Simulation summary

We ran r²SCAN on orthorhombic Zr₂TaGe₆ (C222) and found that its formation enthalpy is -0.42 eV/atom.